First-principles data

When the gas-phase dissociation BiMe⁻ → Bi⁻ + CH3 is calculated with ωB97M-V//ωB97X-D3(BJ) (remark: not checked against measurements), the energy change on dissociation at 0 K is 1.75 eV. We ran PBEsol (partly with r2SCAN force constants) + T-matrix and Boltzmann transport on Sb on Si's site in beta-Si3N4 [P63/m] (charge +1, no free-carrier scattering, 1e20 defects/cm³) (remark: the same calculation in r2SCAN missed its lab check on dopants that give free carriers; this method makes the pure crystal's conductivity far too high) and found that its mean phonon-defect scattering rate at 2 THz (mass perturbation only) is 2.4 ns⁻¹, its mean phonon-defect scattering rate at 3 THz (mass perturbation only) is 22 ns⁻¹, its mean phonon-defect scattering rate at 4 THz (mass perturbation only) is 95 ns⁻¹, its mean phonon-defect scattering rate at 6 THz (mass perturbation only) is 160 ns⁻¹, its mean phonon-defect scattering rate at 8 THz (mass perturbation only) is 80 ns⁻¹ and its mean phonon-defect scattering rate at 12 THz (mass perturbation only) is 62 ns⁻¹. We ran r2SCAN on the 13 O atoms (those within 4 Å of the defect) at interstitial H (charge -1; as H on metal; nearest metals Zn at 1.7 Å, Zn at 1.8 Å, In at 2.1 Å, In at 3.1 Å and In at 3.3 Å) in In-Ga-Zn oxide (amorphous, 2:1:1 metal atomic ratio) (remark: not checked against measurements; a learned potential made the glass; usually not the lowest form at this charge; without the cell's charged background, about 0.2 eV higher per unit of positive charge) and found that its site-averaged initial-state O 1s CLBE shift relative to the same sites without the defect is -0.09 eV. When the reaction O-[C3H9Si]* + Ru(EtCp)2 → O-Ru(EtCp)* + [C3H9Si]EtCp (Ru(EtCp)2 = bis(ethylcyclopentadienyl)ruthenium) at a full inhibitor layer of (diethylamino)trimethylsilane (bound by SiMe3(NEt2) + H* → SiC3H9* + C4H11N; 2.8 per nm²) on amorphous SiO2 surface with an OH density of 4.1 nm⁻² (surface cell area 1.45 nm²) is calculated with r2SCAN+rVV10 (remark: not checked against measurements; a structure isn't fully relaxed; from a constrained structure, not a true saddle; one patch of a glass that a learned potential made; the slab has a lower form), the energy of the transition state with respect to the separated reactants is 2.21 eV and the activation energy Ea referenced to the adsorbed state is 2.83 eV. We ran transition-state theory on optB88-vdW//r2SCAN+rVV10 on the reaction HfCpCl3 → Hf(C5H5)Cl2* + Cl* (HfCpCl3 = trichloro(cyclopentadienyl)hafnium) at a full inhibitor layer of acetylacetone (enol) (bound by Hacac → C5H7O2* + ½ H2; 2.7 per nm²), less one molecule per cell, on clean W(110) (1.48 nm² supercell, gas pressure 10 Pa) (remark: not checked against measurements; with estimated vibrations) and found that its Arrhenius activation energy at 250 °C, relative to the adsorbed state is 0.38 eV, its log10 of the first-order rate constant for reaction of the adsorbed species, in s⁻¹, at 250 °C is 9.5, its log10(k_rev/s⁻¹) at 250 °C is 11.3 and its log10 of the forward rate per site in s⁻¹ at 250 °C, ignoring the reverse reaction is 4.1. When an O atom (bonded to 1 In, 1 Ga and 1 Zn at 1.88 to 2.12 Å) in non-crystalline InGaZnO4 formed by cooling at 3 kelvin per picosecond (non-defective cell, melt-quench realization 5) is calculated with LAK on r2SCAN geometries (remark: such values missed their lab check; a learned potential made the glass), the ¹⁷O QCC (C_Q) is 3.92 MHz. When wurtzite AlN with Mg on 12.5% of the cation sites and Hf on 12.5% of the cation sites (stress-free, one quasi-random Al36Mg6Hf6N48 cell, uniform polarization reversal through the layered hexagonal structure) is calculated with HSE06 on r2SCAN+rVV10 geometries, the calculated VBM–CBM gap (at the transition state) is 2.94 eV. When a Zn atom (bonded to 4 O at 1.96 to 2.05 Å) in amorphous In-Ga-Zn oxide (In:Ga:Zn = 5:1:6) (defect-free, quenched sample 3) is calculated with r2SCAN with semicore states (remark: such values missed their lab check; a learned potential made the glass), the ⁶⁷Zn quadrupolar coupling constant C_Q is 12.8 MHz. We ran r2SCAN+rVV10 on the reaction SiH4(g) + H* → SiH3* + H2(g) (exchange with a surface group; the molecule's Si atom gives one of its own H atoms to the leaving group, and takes the surface's) at a surface Ga atom on H-terminated GaN(0001) (H adatoms at 0.75 per surface atom, 1.05 nm² cell) (remark: not checked against measurements) and found that its E_ads before reaction (negative = bound) is -0.62 eV, its net reaction energy including product desorption, from separated reactants to separated products is -0.16 eV, its E_rxn with the gaseous product still adsorbed, relative to the separated reactants is -0.40 eV and its energy cost of desorbing the gaseous product from the surface is 0.24 eV. We ran r2SCAN-D4//ωB97X-D3(BJ) on gaseous BMe2(iPr) (name: isopropyldimethylborane) and found that its AIE is 8.55 eV. When anatase TiO2 with 1 Ti replaced by Si in a supercell of 8 formula units (-2% biaxially strained (101) film, Cm structure) is calculated with r2SCAN+rVV10 (remark: not checked against measurements), the effective coordination number (ECN) of silicon is 5.9, the largest silicon shift from the ideal position is 0.01 angstrom and the largest oxygen shift from the ideal position is 0.22 angstrom. When a Si dangling bond back-bonded to three Si atoms near the interface of a Si(001)/SiO2/HfO2 stack (0.6 Å into the Si from interface 4, the lower (001) face of Si against SiO2, total charge 0, reaction: Si• + H2 → Si-H + H) is calculated with HISS (remark: one path at one site in one model; the released atom ends up bonded, not free; an end point may not be fully relaxed; more than one step, with one saddle converged; the path dips below its end; the same calculation in HSE06 missed its lab check), the back-reaction barrier, Eb,rev is 0.68 eV. When Pd substituting for Ru at the (111) coherent twin boundary in Ru [No. 225] is calculated with r2SCAN (remark: this method missed its lab check; the reference site may not be converged), the change in fault energy per 1% of sites, estimated for a dilute random solid solution is 9.3 mJ/m². We ran PBEsol on the asymmetric 48.9° grain boundary (1 -4 0)/(-10 -2 7) (Σ51) in bcc Mo (remark: not checked against measurements) and found that its GB energy is 2.18 J/m2. When F on O's site in amorphous In-Ga-Zn oxide (In:Ga:Zn = 3:2:1) (at an O site originally bonded to Ga at 1.89 Å, Zn at 1.94 Å, In at 2.18 Å, In at 2.49 Å) is calculated with r2SCAN (remark: a learned potential made the glass; not checked against measurements; one site in one model; in a larger cell the conduction band may take its electrons), the E_CBM - E(1+/1-) is -1.61 eV. We ran PBEsol on cerium-doped ZrO2 in the polar Pca2_1 phase, Ce on 6.25% of cation sites ((111) film, +3% epitaxial strain, one Zr30Ce2O64 SQS supercell) (remark: not checked against measurements) and found that its unit-cell parameter a is 5.339 angstrom, its b is 5.145 angstrom and its c is 5.145 angstrom. When Na on C's site in 4H-SiC [P63mc] (on the 2b site with 4 Si neighbours at a mean 1.88 Å, with the pure elements as reservoirs) is calculated with HSE06 (remark: not checked against measurements), the ΔEf(q = -1) with the Fermi energy at the VBM is 12.38 eV. We ran r2SCAN+rVV10 on a freestanding corundum-type Al2O3 (α phase, R-3c) nanosheet with (01-12) faces and a thickness of 8 cation layers (indexed with a = 4.8 Å, b = 4.8 Å, c = 13.0 Å, 1 × (O → NH) per 24 Å² on each surface) (remark: not checked against measurements) and found that its mean cation q_Bader (cation layer 1 from the surface, two-face average) is 2.48 e, its mean cation q_Bader (cation layer 2 from the surface, two-face average) is 2.51 e, its mean cation q_Bader (cation layer 3 from the surface, two-face average) is 2.52 e and its mean cation q_Bader (cation layer 4 from the surface, two-face average) is 2.52 e. We ran HISS on oxygen vacancy with incorporated sulfur near the interface of amorphous SiO2 on amorphous InGaZnO4, model 2 (2.3 Å into the a-InGaZnO4 from interface 1) (remark: one site in one model; the defect moves or rebonds away from this site; an unsure charge correction; a lower structure may be missing; not checked against measurements) and found that its energy required to remove the S atom to a free atom, with the Fermi level at the CBM of amorphous InGaZnO4 is 3.89 eV. We ran PBEsol on the band of the Si-H stretch of SiH bonded to three Si (one mode per cell) at the reacting site after the step Si2H6(g) → Si2H5* + H* (at two bonded surface atoms (bare Si and bare Si)) on Si(110) covered with hydrogen except at the reacting site (1.3 nm² surface cell) (remark: the product may have lower forms) and found that its mean length of the bonds involved in the stretch is 1.510 angstrom. We ran HSE06 ΔSCF on r2SCAN+rVV10 geometries on an F atom (bonded to Hf of the surface) of reacted CF2 (split into CHF (with H from the slab, on O) and F (on Hf)) on hydroxylated monoclinic HfO2(-111), with 2.3 terminal OH and 2.3 bridging OH per nm² (coverage 0.76 per nm²) (remark: its lab check passed, but had no case like this; other products may be lower) and found that its F 1s XPS binding energy referred to the vacuum level of the surface before adsorption and calibrated to a single measured peak is 689.26 eV. When the bond scission of adsorbed CH3C(N)NH that gives CH3C(N)N* and H* on cobalt (0001) is calculated with optB88-vdW//rev-vdW-DF2 (remark: the same calculation in rev-vdW-DF2 missed its lab check), the Ea from the adsorbed reactant is 1.22 eV. When the reaction cyclo[C(CH3)CH2CH2CH2CH]* → cyclo[C(CH3)CH2CH2CHCH]* + H* on Pt(111) is calculated with RPBE//rev-vdW-DF2 (remark: not checked against measurements), the ΔrE for separately adsorbed species is -0.06 eV. When interstitial O in a stack of amorphous Al2O3 between W(110) electrodes with 6.2 more O per nm² (1.4 Å from the electrode's outer plane at interface 1, 8.8×10¹³ per cm²) is calculated with PBEsol (remark: one site in one model; not checked against measurements), the defect formation energy at the electrode Fermi level, referenced to O2 molecules is -4.37 eV. We ran ωB97M-V//ωB97X-D3(BJ) on gaseous YBr2⁻ (anion of: yttrium dibromide) and found that its spin degeneracy of the electronic ground state is 1. When the gas-phase dissociation TeH → Te + H is calculated with r2SCAN-D4//ωB97X-D3(BJ) (remark: not checked against measurements), the bond dissociation energy (BDE) at 0 K is 2.75 eV. When gaseous C5H9 (SMILES [CH]1CCCC1) is calculated with ωB97M-V//ωB97X-D3(BJ) (remark: not checked against measurements; the ion is at best metastable), the adiabatic electron affinity (EA_a) is -0.20 eV. When gaseous SnMe3I (name: iodotrimethyltin) is calculated with ωB97M-V//ωB97X-D3(BJ) (remark: not checked against measurements), the vertical IP is 8.94 eV, the AIE is 8.57 eV and the adiabatic electron affinity (EA_a) is 0.53 eV. When CH3CCH adsorbed on the Ni (111) facet is calculated with detailed balance with unit sticking on rev-vdW-DF2 (remark: this method missed its lab check on binding energies), the log10 k_des(200 °C) in s⁻¹ is -11.2, the log10 k_des(300 °C) in s⁻¹ is -6.2 and the log10 k_des(400 °C) in s⁻¹ is -2.8. When Hf0.5Zr0.5O2 in the tetragonal P42/nmc structure with Zn replacing 3.12% of the cations, charge-balanced by vacancies on 1.56% of the O sites (epitaxially strained to the (001) plane of the polar phase at +2% biaxial strain, in its own lowest-energy orientation, single Zr16Hf15ZnO63 SQS) is calculated with PBEsol (remark: not checked against measurements; the tetragonal cell is distorted, and is tetragonal only on average), the orientationally averaged ε∞ is 5.18. When a Zn atom (bonded to 4 O; 3.05 Å from the defect) at an O vacancy holding one H (charge -1; as H on metal; the missing O was bonded to 1 In, 1 Ga and 2 Zn; nearest metals Zn at 1.6 Å, In at 1.6 Å, Zn at 2.1 Å, Zn at 2.4 Å and Ga at 2.9 Å) in In-Ga-Zn oxide (amorphous, 1:1:4 metal atomic ratio) is calculated with r2SCAN (remark: such values missed their lab check; a learned potential made the glass; it may ionize in a larger cell; metals trap two of the electrons, and in HSE06 such forms are almost never as stable as charge +1), the ⁶⁷Zn quadrupolar coupling constant C_Q is 14.1 MHz and the η (EFG) is 0.61. When reacted AlMe3 (split into C2H6Al (on Al and N) and CH3 (on Al)) on bare (10-10) face of AlN (coverage = 1.08/nm2) is calculated with r2SCAN on r2SCAN+rVV10 geometries (remark: other products may be lower), the vacuum level (VL) shift due to the adsorbate, referenced to the adsorbate-free surface is 0.00 eV.